Relaxed structures from a DFT study of P on C's site at the C core of the basal 90° Shockley partial in SiC (P63mc)

They can include metastable forms and reference structures, such as a clean host or a free molecule. Learned potentials proposed many of the starting structures, and made any amorphous part.

The host after the guest has left (448 C and 448 Si atoms), relaxed in r2SCAN:
896
Lattice="19.5304 -20.1947 -1.4829 17.7455 20.1947 1.5496 0 0 12.3107" pbc="T T T"
C 6.994 -2.976 -0.103
Si 5.31 -2.262 -0.07
C 19.11 -17.972 0.001
Si 20.912 -17.353 0.013
C 20.992 -15.459 0.02
C 15.692 -15.422 -0.002
Si 17.466 -14.801 0.009
Si 22.787 -14.84 0.028
C 17.501 -12.907 0.023
C 22.821 -12.932 0.039
Si 15.738 -12.272 0.019
Si 21.047 -12.293 0.034
Si 26.393 -12.32 0.05
C 10.43 -10.406 0.017
C 15.735 -10.392 0.031
C 21.054 -10.396 0.045
Si 13.961 -9.771 0.026
Si 19.273 -9.762 0.042
C 8.644 -7.947 -0.001
C 13.936 -7.892 0.035
Si 10.413 -7.344 0.021
Si 15.693 -7.255 0.047
C 10.401 -5.493 0.032
C 31.806 -5.316 0.036
Si 6.922 -4.851 -0.041
Si 28.176 -4.575 0.041
C 33.727 -2.811 0.013
C 28.167 -2.601 0.007
Si 31.961 -2.148 -0.008
C 26.4 -10.401 0.055
Si 24.62 -9.753 0.054
C 19.249 -7.865 0.055
C 24.615 -7.835 0.066
C 29.97 -7.824 0.054
Si 21.022 -7.234 0.063
Si 26.398 -7.18 0.068
C 15.639 -5.371 0.063
C 20.967 -5.341 0.081
C 26.381 -5.258 0.082
Si 12.131 -4.809 0.057
Si 17.389 -4.726 0.074
Si 22.737 -4.695 0.092
C 12.074 -2.925 0.091
C 17.275 -2.834 0.093
C 22.622 -2.801 0.12
Si 10.309 -2.396 0.106
Si 15.478 -2.216 0.091
Si 20.795 -2.189 0.108
Si 26.225 -2.076 0.133
C 15.257 -0.331 0.113
C 20.584 -0.305 0.125
Si 13.425 0.281 0.142
Si 18.78 0.322 0.106
Si 24.051 0.369 0.191
C 25.845 -0.22 0.301
C 9.889 -0.563 0.377
C 8.308 -0.556 1.051
C 29.619 -0.193 1.312
Si 7.886 -2.386 1.413
Si 31.408 0.389 1.439
Si 6.792 2.763 1.448
Si 18.247 -17.333 1.535
C 18.332 -15.441 1.547
Si 14.835 -14.773 1.539
Si 7.763 -7.348 1.532
C 7.774 -5.491 1.509
C 4.428 -2.882 1.483
C 30.993 -2.758 1.542
Si 2.704 -2.221 1.491
Si 34.661 -2.185 1.549
Si 29.205 -2.049 1.508
C 2.936 -0.326 1.476
C 34.878 -0.291 1.52
Si 4.769 0.284 1.455
Si 36.684 0.331 1.549
C 4.952 2.173 1.478
C 31.588 2.278 1.51
Si 33.362 2.884 1.529
Si 28.17 3.024 1.53
C 6.831 4.671 1.499
C 28.183 4.873 1.544
Si 29.952 5.456 1.544
C 12.208 9.78 1.549
Si 10.43 10.44 1.543
C 15.794 12.309 1.537
C 21.095 12.278 1.543
Si 17.578 12.928 1.537
Si 22.866 12.881 1.542
Si 12.238 12.976 1.533
C 17.632 14.82 1.524
C 22.898 14.756 1.525
Si 19.42 15.444 1.525
Si 14.091 15.485 1.517
C 19.531 17.34 1.514
Si 17.792 17.991 1.507
Si 20.115 -14.816 1.556
C 25.497 -12.958 1.584
C 14.858 -12.889 1.555
C 20.154 -12.917 1.569
Si 13.093 -12.265 1.553
Si 18.385 -12.284 1.565
Si 23.719 -12.305 1.58
C 13.088 -10.398 1.563
C 18.389 -10.394 1.577
C 23.728 -10.397 1.59
Si 11.312 -9.797 1.559
Si 16.613 -9.762 1.574
Si 21.944 -9.76 1.587
Si 27.292 -9.749 1.597
C 11.298 -7.934 1.562
C 16.585 -7.872 1.586
C 21.928 -7.855 1.601
C 27.294 -7.82 1.604
Si 13.05 -7.291 1.576
Si 18.35 -7.243 1.595
Si 23.706 -7.213 1.607
Si 29.077 -7.17 1.593
C 13.015 -5.419 1.592
C 18.293 -5.355 1.611
C 23.664 -5.313 1.625
C 29.089 -5.236 1.582
Si 9.536 -4.909 1.576
Si 14.75 -4.749 1.606
Si 20.053 -4.716 1.622
Si 30.919 -4.659 1.572
Si 25.444 -4.647 1.631
C 9.556 -3.078 1.622
C 14.655 -2.857 1.629
C 19.936 -2.823 1.643
Si 12.872 -2.257 1.637
Si 18.129 -2.202 1.634
C 17.934 -0.317 1.642
Si 16.128 0.311 1.64
C 10.529 2.088 1.605
C 15.954 2.204 1.619
C 21.256 2.228 1.637
C 26.434 2.391 1.639
Si 12.321 2.775 1.611
Si 17.714 2.838 1.62
Si 22.993 2.876 1.641
C 12.249 4.677 1.585
C 17.625 4.727 1.6
C 22.927 4.76 1.608
Si 8.637 5.289 1.552
Si 14.032 5.336 1.588
Si 19.388 5.364 1.601
Si 24.669 5.432 1.595
C 8.642 7.22 1.55
C 13.998 7.243 1.572
C 19.344 7.256 1.581
C 24.647 7.302 1.576
C 29.956 7.327 1.561
Si 12.21 7.868 1.562
Si 17.564 7.879 1.575
Si 22.872 7.893 1.579
Si 28.183 7.929 1.561
C 17.55 9.769 1.559
C 22.856 9.764 1.564
Si 15.776 10.407 1.552
Si 21.088 10.392 1.559
Si 26.397 10.385 1.562
C 25.351 -2.747 1.668
Si 23.488 -2.158 1.664
C 12.597 -0.373 1.708
C 23.223 -0.28 1.715
Si 21.424 0.337 1.671
Si 10.727 0.185 1.814
Si 26.626 0.546 1.884
Si 7.534 0.214 2.744
Si 28.832 0.552 2.815
Si 6.933 -4.854 3.038
C 7.013 -2.978 2.972
Si 5.335 -2.265 3.008
C 5.665 -0.373 2.966
C 32.232 -0.261 2.992
Si 2.118 0.309 3.038
Si 34.03 0.351 3.045
C 7.721 2.105 2.961
C 2.267 2.2 3.034
C 29.011 2.398 3.048
Si 4.093 2.795 3.04
C 4.146 4.7 3.049
C 16.883 17.361 3.047
C 19.108 -17.972 3.071
Si 20.911 -17.353 3.081
C 20.991 -15.458 3.092
C 15.691 -15.422 3.076
Si 17.465 -14.801 3.086
Si 22.787 -14.841 3.099
C 17.501 -12.907 3.101
C 22.82 -12.932 3.113
Si 15.738 -12.272 3.097
Si 21.046 -12.293 3.11
Si 26.395 -12.318 3.126
C 10.431 -10.408 3.097
C 15.735 -10.392 3.109
C 21.054 -10.396 3.123
C 26.401 -10.4 3.132
Si 13.961 -9.771 3.106
Si 19.273 -9.762 3.12
Si 24.621 -9.752 3.131
C 8.647 -7.952 3.074
C 13.936 -7.892 3.118
C 19.249 -7.865 3.133
C 24.615 -7.834 3.144
C 29.97 -7.824 3.132
Si 10.416 -7.347 3.102
Si 15.694 -7.255 3.127
Si 21.022 -7.234 3.141
Si 26.398 -7.179 3.146
C 10.408 -5.498 3.116
C 15.642 -5.372 3.144
C 31.807 -5.316 3.114
Si 12.14 -4.815 3.136
Si 28.176 -4.575 3.118
C 33.727 -2.812 3.089
C 28.166 -2.601 3.085
Si 31.961 -2.148 3.069
C 34.206 2.241 3.068
Si 9.583 2.705 3.105
Si 30.769 2.948 3.054
C 9.547 4.636 3.101
C 14.952 4.717 3.132
C 20.283 4.736 3.145
C 25.551 4.834 3.136
C 30.815 4.821 3.079
Si 5.949 5.314 3.051
Si 11.338 5.307 3.116
Si 16.723 5.357 3.134
Si 22.037 5.38 3.142
Si 27.305 5.471 3.093
C 11.319 7.228 3.103
C 16.679 7.254 3.116
C 22 7.266 3.121
C 27.299 7.332 3.099
Si 9.537 7.869 3.089
Si 14.893 7.877 3.108
Si 20.224 7.881 3.117
Si 25.523 7.914 3.111
C 9.539 9.791 3.082
C 14.884 9.775 3.093
C 20.207 9.764 3.101
C 25.512 9.774 3.102
Si 13.106 10.42 3.086
Si 18.438 10.401 3.095
Si 23.738 10.384 3.099
C 13.123 12.331 3.074
C 18.453 12.296 3.079
C 23.737 12.256 3.083
Si 14.915 12.945 3.073
Si 20.229 12.913 3.079
C 14.968 14.84 3.059
C 20.281 14.802 3.064
Si 22.062 15.415 3.058
Si 16.769 15.463 3.06
C 20.967 -5.341 3.159
C 26.381 -5.258 3.16
Si 17.392 -4.728 3.154
Si 22.737 -4.695 3.169
C 12.098 -2.936 3.168
C 17.283 -2.836 3.172
C 22.622 -2.801 3.198
Si 10.34 -2.409 3.181
Si 15.491 -2.218 3.17
Si 20.795 -2.189 3.187
Si 26.225 -2.076 3.211
C 15.296 -0.331 3.182
C 20.582 -0.305 3.204
Si 13.492 0.288 3.199
Si 18.778 0.322 3.186
C 13.278 2.181 3.153
C 18.614 2.214 3.166
C 23.872 2.26 3.187
Si 15.043 2.826 3.153
Si 20.365 2.85 3.17
Si 25.574 2.972 3.175
Si 24.05 0.369 3.269
C 9.977 -0.576 3.445
C 25.843 -0.22 3.379
C 8.444 -0.551 4.111
C 29.619 -0.193 4.389
C 4.419 -2.9 4.547
Si 7.89 -2.381 4.489
Si 31.408 0.389 4.515
Si 6.859 2.728 4.545
Si 18.248 -17.334 4.608
C 18.332 -15.442 4.623
Si 14.835 -14.773 4.617
Si 20.115 -14.817 4.631
C 14.858 -12.889 4.633
C 20.154 -12.917 4.645
Si 13.093 -12.264 4.631
Si 18.385 -12.284 4.643
C 13.086 -10.396 4.642
Si 11.311 -9.793 4.64
C 11.295 -7.927 4.648
Si 7.765 -7.355 4.606
C 7.779 -5.506 4.581
Si 30.919 -4.659 4.649
C 30.993 -2.758 4.619
Si 2.71 -2.226 4.57
Si 34.662 -2.186 4.622
Si 29.205 -2.049 4.585
C 3.01 -0.336 4.587
C 34.877 -0.292 4.587
Si 4.916 0.249 4.611
Si 36.682 0.331 4.609
C 5.01 2.146 4.585
C 31.587 2.278 4.587
Si 33.361 2.885 4.606
Si 28.169 3.024 4.608
C 6.852 4.653 4.585
C 28.182 4.873 4.622
Si 8.649 5.296 4.628
Si 29.952 5.456 4.623
C 8.645 7.224 4.627
C 14.004 7.249 4.649
C 29.957 7.326 4.639
Si 12.215 7.874 4.639
Si 28.183 7.928 4.64
C 12.21 9.785 4.626
C 17.551 9.77 4.636
C 22.857 9.764 4.641
Si 10.431 10.441 4.621
Si 15.777 10.408 4.63
Si 21.088 10.393 4.636
Si 26.398 10.382 4.638
C 15.796 12.31 4.614
C 21.096 12.278 4.62
Si 17.58 12.929 4.614
Si 22.869 12.881 4.618
Si 12.238 12.976 4.611
C 17.636 14.821 4.6
C 22.905 14.757 4.598
Si 19.426 15.446 4.599
Si 14.091 15.485 4.594
C 19.546 17.345 4.583
Si 17.806 17.992 4.58
C 18.029 19.887 4.571
C 25.495 -12.955 4.656
Si 23.718 -12.304 4.654
C 18.389 -10.395 4.655
C 23.727 -10.396 4.666
Si 16.613 -9.762 4.652
Si 21.944 -9.76 4.665
Si 27.292 -9.749 4.674
C 16.586 -7.872 4.665
C 21.928 -7.855 4.678
C 27.294 -7.82 4.681
Si 13.049 -7.286 4.66
Si 18.351 -7.243 4.674
Si 23.706 -7.213 4.685
Si 29.077 -7.17 4.67
C 13.013 -5.412 4.679
C 18.294 -5.355 4.691
C 23.664 -5.313 4.703
C 29.089 -5.235 4.659
Si 9.535 -4.903 4.654
Si 14.752 -4.749 4.687
Si 20.054 -4.716 4.701
Si 25.444 -4.647 4.709
C 9.554 -3.074 4.69
C 14.662 -2.858 4.711
C 19.936 -2.822 4.723
C 25.351 -2.747 4.746
Si 12.886 -2.256 4.712
Si 18.129 -2.202 4.716
Si 23.488 -2.158 4.743
C 12.695 -0.366 4.748
C 17.931 -0.316 4.728
Si 16.123 0.311 4.728
Si 21.423 0.337 4.75
C 10.579 2.12 4.664
C 15.951 2.205 4.702
C 21.255 2.228 4.715
C 26.434 2.391 4.716
Si 12.351 2.799 4.68
Si 17.712 2.838 4.701
Si 22.993 2.876 4.719
C 12.266 4.695 4.662
C 17.625 4.727 4.679
C 22.927 4.76 4.686
Si 14.043 5.345 4.665
Si 19.388 5.364 4.679
Si 24.669 5.432 4.673
C 19.344 7.256 4.659
C 24.647 7.302 4.654
Si 17.564 7.88 4.653
Si 22.872 7.893 4.656
C 23.222 -0.28 4.794
Si 10.911 0.224 4.809
Si 26.625 0.546 4.961
Si 8.324 0.213 5.886
Si 28.832 0.552 5.892
C 6.968 -3.034 6.008
C 7.857 2.104 6.047
C 19.106 -17.974 6.146
Si 6.918 -4.879 6.098
Si 5.275 -2.349 6.113
Si 31.962 -2.148 6.145
C 32.234 -0.261 6.068
Si 2.069 0.31 6.086
Si 34.032 0.35 6.118
C 2.252 2.202 6.096
C 34.207 2.24 6.143
C 29.011 2.398 6.126
Si 4.078 2.803 6.099
Si 30.769 2.947 6.132
C 4.141 4.705 6.114
Si 5.946 5.317 6.116
C 14.968 14.84 6.135
C 20.277 14.795 6.138
Si 22.057 15.401 6.13
Si 16.769 15.461 6.134
C 16.885 17.359 6.116
Si 20.906 -17.354 6.152
C 20.99 -15.459 6.167
C 15.692 -15.422 6.153
Si 17.466 -14.802 6.163
Si 22.784 -14.838 6.17
C 17.501 -12.908 6.179
C 22.819 -12.931 6.188
Si 15.738 -12.272 6.175
Si 21.046 -12.292 6.187
Si 26.394 -12.319 6.201
C 10.429 -10.407 6.175
C 15.735 -10.392 6.187
C 21.054 -10.396 6.2
C 26.401 -10.4 6.209
Si 13.962 -9.77 6.184
Si 19.274 -9.762 6.198
Si 24.62 -9.753 6.208
C 8.644 -7.943 6.157
C 13.937 -7.891 6.196
C 19.25 -7.865 6.211
C 24.615 -7.835 6.221
C 29.97 -7.824 6.21
Si 10.41 -7.329 6.187
Si 15.694 -7.254 6.206
Si 21.022 -7.234 6.219
Si 26.398 -7.18 6.223
C 10.393 -5.47 6.204
C 15.642 -5.371 6.224
C 20.968 -5.341 6.237
C 26.381 -5.258 6.237
C 31.807 -5.316 6.191
Si 12.122 -4.788 6.213
Si 17.391 -4.727 6.233
Si 22.737 -4.695 6.247
Si 28.176 -4.575 6.196
C 12.055 -2.897 6.242
C 33.728 -2.812 6.164
C 28.167 -2.601 6.163
Si 10.289 -2.31 6.224
C 13.263 2.182 6.244
C 18.613 2.215 6.246
Si 9.638 2.766 6.179
Si 15.036 2.824 6.238
Si 20.364 2.85 6.248
C 9.573 4.67 6.177
C 14.949 4.716 6.213
C 20.283 4.736 6.223
C 25.551 4.834 6.214
C 30.815 4.821 6.158
Si 11.353 5.325 6.194
Si 16.721 5.356 6.213
Si 22.037 5.381 6.22
Si 27.305 5.471 6.171
C 11.326 7.238 6.18
C 16.678 7.253 6.194
C 22 7.266 6.199
C 27.299 7.332 6.178
Si 9.539 7.869 6.168
Si 14.893 7.878 6.188
Si 20.223 7.88 6.195
Si 25.523 7.915 6.19
C 9.539 9.791 6.161
C 14.884 9.775 6.171
C 20.207 9.763 6.177
C 25.513 9.776 6.181
Si 13.106 10.42 6.165
Si 18.437 10.4 6.173
Si 23.737 10.383 6.177
C 13.123 12.33 6.152
C 18.451 12.294 6.156
C 23.736 12.254 6.16
Si 14.915 12.944 6.15
Si 20.227 12.909 6.156
C 17.279 -2.834 6.253
C 22.622 -2.801 6.276
Si 15.485 -2.215 6.255
Si 20.795 -2.189 6.266
Si 26.225 -2.076 6.289
C 5.661 -0.514 6.3
C 10.058 -0.416 6.323
C 15.275 -0.329 6.28
C 20.582 -0.305 6.284
Si 13.458 0.289 6.306
Si 18.777 0.322 6.268
Si 24.05 0.369 6.347
C 23.872 2.26 6.264
Si 25.574 2.972 6.253
C 25.844 -0.22 6.456
C 7.164 -0.531 7.097
C 29.62 -0.193 7.467
Si 7.691 -2.359 7.556
Si 2.674 -2.239 7.647
C 2.851 -0.34 7.639
Si 31.41 0.388 7.592
C 4.948 2.147 7.627
Si 6.82 2.732 7.581
C 6.837 4.655 7.641
Si 17.798 17.989 7.65
C 18 19.885 7.627
Si 18.248 -17.336 7.687
C 23.664 -15.482 7.706
C 18.333 -15.444 7.701
Si 14.836 -14.773 7.694
Si 20.116 -14.818 7.708
C 25.494 -12.956 7.732
C 14.858 -12.889 7.711
C 20.155 -12.918 7.723
Si 13.092 -12.264 7.708
Si 18.386 -12.284 7.72
Si 23.717 -12.304 7.73
C 13.086 -10.396 7.719
C 18.389 -10.395 7.733
C 23.727 -10.396 7.744
Si 11.31 -9.792 7.715
Si 16.614 -9.762 7.73
Si 21.944 -9.76 7.742
C 11.295 -7.926 7.72
C 16.587 -7.872 7.742
Si 7.762 -7.34 7.689
Si 13.047 -7.281 7.732
Si 29.077 -7.171 7.748
C 7.76 -5.48 7.667
C 13.006 -5.404 7.748
C 29.089 -5.236 7.737
Si 9.499 -4.832 7.718
Si 30.919 -4.659 7.727
C 4.385 -2.932 7.656
C 9.455 -2.936 7.743
C 30.994 -2.758 7.696
Si 34.66 -2.187 7.699
Si 29.205 -2.049 7.663
C 34.873 -0.293 7.663
Si 4.641 0.255 7.662
Si 36.675 0.329 7.684
C 31.588 2.277 7.664
Si 33.363 2.883 7.683
Si 28.17 3.024 7.685
C 12.255 4.686 7.743
C 28.183 4.873 7.7
Si 8.64 5.288 7.703
Si 14.035 5.339 7.747
Si 29.952 5.456 7.7
C 8.642 7.219 7.705
C 14 7.245 7.728
C 19.344 7.255 7.736
C 24.647 7.302 7.732
C 29.956 7.326 7.717
Si 12.212 7.872 7.721
Si 17.563 7.878 7.731
Si 22.872 7.893 7.734
Si 28.182 7.929 7.718
C 12.209 9.783 7.707
C 17.55 9.768 7.714
C 22.856 9.764 7.719
Si 10.43 10.44 7.7
Si 15.776 10.407 7.708
Si 21.086 10.389 7.714
Si 26.397 10.387 7.719
C 15.794 12.308 7.692
C 21.091 12.273 7.698
Si 17.577 12.926 7.692
Si 22.862 12.874 7.696
Si 12.238 12.976 7.689
C 22.889 14.744 7.678
C 17.632 14.817 7.676
Si 19.421 15.438 7.674
Si 14.092 15.485 7.67
C 19.536 17.334 7.654
Si 27.291 -9.75 7.751
C 21.928 -7.855 7.756
C 27.294 -7.821 7.759
Si 18.351 -7.243 7.751
Si 23.706 -7.213 7.763
C 18.294 -5.355 7.769
C 23.664 -5.313 7.781
Si 14.744 -4.743 7.763
Si 20.053 -4.715 7.779
Si 25.444 -4.647 7.787
C 14.64 -2.85 7.786
C 19.935 -2.822 7.801
C 25.351 -2.747 7.824
Si 12.851 -2.244 7.792
Si 18.127 -2.201 7.795
Si 23.488 -2.158 7.82
C 17.928 -0.315 7.808
Si 16.117 0.312 7.813
Si 21.424 0.337 7.828
C 10.534 2.127 7.771
C 15.949 2.205 7.783
C 21.256 2.228 7.792
C 26.435 2.391 7.794
Si 12.326 2.786 7.777
Si 17.711 2.838 7.78
Si 22.993 2.876 7.796
C 17.624 4.727 7.758
C 22.927 4.76 7.763
Si 19.387 5.364 7.757
Si 24.669 5.433 7.751
C 12.566 -0.364 7.862
C 23.223 -0.28 7.871
Si 10.69 0.229 7.917
Si 26.626 0.545 8.038
Si 7.17 0.213 8.903
Si 28.834 0.551 8.97
C 6.934 -3.003 9.144
C 32.234 -0.262 9.146
C 7.647 2.086 9.128
C 19.104 -17.974 9.228
Si 20.904 -17.352 9.236
C 20.99 -15.457 9.247
C 15.693 -15.423 9.232
Si 17.468 -14.803 9.242
C 8.642 -7.941 9.232
Si 10.406 -7.323 9.247
Si 6.899 -4.863 9.196
C 33.728 -2.812 9.244
C 28.167 -2.601 9.24
Si 5.25 -2.284 9.194
Si 31.962 -2.149 9.223
C 5.412 -0.385 9.208
Si 2.025 0.311 9.181
Si 34.032 0.349 9.198
C 2.239 2.202 9.175
C 34.208 2.239 9.222
C 29.012 2.398 9.203
Si 4.06 2.814 9.17
Si 30.77 2.947 9.21
C 30.815 4.821 9.235
Si 5.94 5.318 9.188
Si 27.305 5.471 9.248
Si 9.534 7.865 9.246
C 9.538 9.788 9.238
C 14.883 9.773 9.25
Si 13.105 10.419 9.244
C 13.123 12.33 9.23
C 18.447 12.29 9.234
C 23.736 12.258 9.24
Si 14.914 12.944 9.228
Si 20.221 12.903 9.234
C 14.967 14.839 9.213
C 20.265 14.786 9.219
Si 22.042 15.383 9.222
Si 16.768 15.461 9.212
C 16.882 17.358 9.194
Si 22.784 -14.836 9.251
C 17.502 -12.908 9.256
C 22.82 -12.929 9.267
Si 15.738 -12.273 9.253
Si 21.046 -12.292 9.265
Si 26.392 -12.321 9.28
C 10.428 -10.406 9.251
C 15.735 -10.392 9.264
C 21.054 -10.396 9.278
C 26.4 -10.402 9.287
Si 13.961 -9.769 9.26
Si 19.274 -9.762 9.275
Si 24.62 -9.753 9.287
C 13.936 -7.889 9.269
C 19.25 -7.865 9.288
C 24.615 -7.835 9.299
C 29.97 -7.825 9.288
Si 15.693 -7.253 9.281
Si 21.022 -7.234 9.297
Si 26.398 -7.18 9.301
C 10.384 -5.459 9.251
C 15.639 -5.369 9.298
C 20.968 -5.341 9.314
C 26.382 -5.258 9.315
C 31.807 -5.316 9.269
Si 12.119 -4.793 9.286
Si 17.388 -4.725 9.309
Si 22.737 -4.695 9.325
Si 28.176 -4.576 9.274
C 12.045 -2.909 9.314
C 17.273 -2.833 9.329
Si 10.274 -2.354 9.326
Si 15.474 -2.214 9.328
Si 20.795 -2.188 9.343
Si 18.777 0.323 9.345
C 13.256 2.177 9.324
C 18.614 2.215 9.323
C 23.873 2.26 9.342
Si 9.534 2.679 9.269
Si 15.03 2.821 9.317
Si 20.365 2.85 9.326
Si 25.575 2.972 9.33
C 9.526 4.619 9.259
C 14.945 4.713 9.291
C 20.283 4.736 9.301
C 25.551 4.834 9.291
Si 11.325 5.296 9.273
Si 16.718 5.354 9.292
Si 22.037 5.381 9.298
C 11.314 7.221 9.258
C 16.676 7.251 9.272
C 22 7.266 9.276
C 27.298 7.332 9.255
Si 14.89 7.875 9.266
Si 20.223 7.879 9.273
Si 25.523 7.916 9.267
C 20.205 9.761 9.256
C 25.512 9.777 9.259
Si 18.435 10.397 9.251
Si 23.738 10.385 9.255
C 22.622 -2.801 9.354
Si 26.225 -2.076 9.366
C 15.251 -0.329 9.352
C 20.582 -0.305 9.361
Si 13.418 0.284 9.383
Si 24.052 0.369 9.424
C 25.845 -0.22 9.534
C 9.828 -0.526 9.57
C 8.231 -0.561 10.199
C 29.621 -0.193 10.545
Si 7.851 -2.391 10.632
C 7.766 -5.49 10.743
C 4.388 -2.9 10.735
Si 2.673 -2.225 10.733
Si 29.206 -2.049 10.741
C 2.856 -0.328 10.728
C 34.868 -0.293 10.748
Si 4.654 0.291 10.725
Si 31.411 0.388 10.672
C 4.918 2.179 10.717
C 31.589 2.277 10.743
Si 6.763 2.767 10.68
C 6.82 4.673 10.731
Si 14.092 15.485 10.749
C 19.525 17.335 10.742
Si 17.787 17.989 10.735
C 17.973 19.885 10.718
Si 18.25 -17.335 10.77
C 23.662 -15.476 10.793
C 18.334 -15.443 10.781
Si 14.836 -14.773 10.772
Si 20.118 -14.818 10.79
C 25.493 -12.95 10.815
C 14.858 -12.889 10.788
C 20.156 -12.918 10.802
Si 13.092 -12.263 10.785
Si 18.387 -12.284 10.798
Si 23.716 -12.303 10.812
C 13.085 -10.395 10.795
C 18.389 -10.395 10.81
C 23.726 -10.396 10.822
Si 11.309 -9.791 10.788
Si 16.614 -9.762 10.806
Si 21.943 -9.759 10.82
Si 27.291 -9.751 10.829
C 11.292 -7.923 10.788
C 16.586 -7.872 10.819
C 21.928 -7.855 10.834
C 27.294 -7.821 10.837
Si 7.761 -7.346 10.767
Si 13.047 -7.284 10.807
Si 18.351 -7.243 10.828
Si 23.706 -7.213 10.84
Si 29.077 -7.171 10.826
C 13.006 -5.41 10.822
C 18.293 -5.355 10.845
C 29.089 -5.236 10.815
Si 9.525 -4.893 10.805
Si 14.743 -4.745 10.838
Si 30.919 -4.659 10.805
C 9.534 -3.058 10.846
C 30.994 -2.758 10.775
Si 34.657 -2.186 10.781
Si 36.667 0.33 10.775
C 10.508 2.094 10.844
Si 12.308 2.773 10.848
Si 33.364 2.883 10.762
Si 28.17 3.024 10.763
C 12.243 4.675 10.819
C 17.623 4.726 10.835
C 22.928 4.76 10.841
C 28.183 4.873 10.777
Si 8.629 5.283 10.784
Si 14.027 5.333 10.823
Si 19.387 5.363 10.835
Si 24.669 5.432 10.828
Si 29.952 5.456 10.778
C 8.64 7.216 10.783
C 13.996 7.241 10.805
C 19.343 7.255 10.815
C 24.647 7.302 10.809
C 29.956 7.327 10.794
Si 12.207 7.865 10.796
Si 17.562 7.877 10.809
Si 22.872 7.893 10.811
Si 28.182 7.929 10.795
C 12.207 9.778 10.783
C 17.549 9.767 10.793
C 22.856 9.764 10.797
Si 10.43 10.438 10.777
Si 15.775 10.406 10.786
Si 21.086 10.389 10.793
Si 26.397 10.389 10.795
C 15.793 12.307 10.77
C 21.089 12.272 10.776
Si 17.576 12.925 10.77
Si 22.861 12.872 10.778
Si 12.238 12.975 10.766
C 22.883 14.739 10.764
C 17.629 14.817 10.756
Si 19.416 15.438 10.756
C 23.665 -5.313 10.858
Si 20.053 -4.715 10.856
Si 25.444 -4.647 10.864
C 14.637 -2.852 10.86
C 19.934 -2.822 10.877
C 25.352 -2.747 10.901
Si 12.847 -2.252 10.867
Si 18.125 -2.201 10.869
Si 23.489 -2.158 10.898
C 12.553 -0.371 10.94
C 17.924 -0.315 10.881
C 23.224 -0.28 10.948
Si 16.11 0.311 10.882
Si 21.426 0.337 10.904
C 15.948 2.204 10.858
C 21.257 2.228 10.869
C 26.435 2.391 10.872
Si 17.71 2.837 10.857
Si 22.994 2.876 10.874
Si 10.671 0.198 11.036
Si 26.626 0.546 11.116
Si 7.454 0.209 11.953
Si 28.833 0.552 12.047
C 5.587 -0.367 12.186
C 32.234 -0.261 12.227
C 7.683 2.103 12.194
Si 2.041 0.316 12.267
Si 34.033 0.35 12.282
C 2.238 2.207 12.263
C 34.209 2.24 12.302
C 29.011 2.398 12.281
Si 9.549 2.692 12.345
Si 4.054 2.823 12.261
Si 30.77 2.947 12.287
C 9.533 4.626 12.337
C 30.815 4.821 12.312
Si 5.935 5.328 12.277
Si 27.305 5.471 12.326
C 11.315 7.221 12.336
C 16.676 7.251 12.35
C 27.298 7.332 12.332
Si 9.534 7.865 12.323
Si 14.889 7.873 12.342
Si 25.523 7.916 12.344
C 9.538 9.788 12.316
C 14.882 9.772 12.327
C 20.206 9.762 12.335
C 25.512 9.776 12.335
Si 13.105 10.417 12.32
Si 18.436 10.399 12.328
Si 23.737 10.383 12.334
C 13.122 12.329 12.307
C 18.449 12.293 12.312
C 23.735 12.254 12.318
Si 14.914 12.944 12.306
Si 20.224 12.908 12.312
C 14.966 14.84 12.292
C 20.269 14.794 12.299
Si 22.046 15.403 12.298
Si 16.766 15.461 12.293
C 16.88 17.359 12.278
C 13.254 2.174 12.393
C 18.616 2.215 12.398
C 23.872 2.26 12.42
Si 15.029 2.82 12.389
Si 20.366 2.85 12.402
Si 25.575 2.972 12.408
C 14.944 4.711 12.366
C 20.284 4.736 12.378
C 25.551 4.834 12.369
Si 11.327 5.298 12.35
Si 16.718 5.353 12.368
Si 22.037 5.381 12.375
C 22 7.266 12.354
Si 20.223 7.88 12.351
C 17.984 19.887 13.804
